Calculated properties

rhombohedral Ca2SSe [R-3m, no. 166], -0.75% equibiaxial strain in (0001) | rSCAN | E(ε) − E(0): 1.068 meV per atom | direction-averaged in-plane stress σip (positive for tension): -0.846 GPa
SnSi5 [Imm2], -3% uniaxial strain along [001] | PET-OMAD-S (machine-learned potential) | E(ε) − E(0): 4.597 meV per atom | uniaxial stress σ (positive in tension): -2.109 GPa
cubic ZrFeRhGa [F-43m, no. 216], +1.5% (001) biaxial strain, out-of-plane dimension fixed | HSEsol | E(ε) − E(0): 9.290 meV per atom | direction-averaged in-plane stress σip (positive for tension): 6.782 GPa
tetragonal Ba2InO3Br [P4/nmm, no. 129], +2% equibiaxial strain in (001) | PBEsol | E(ε) − E(0): 6.802 meV per atom | direction-averaged in-plane stress σip (positive for tension): 2.716 GPa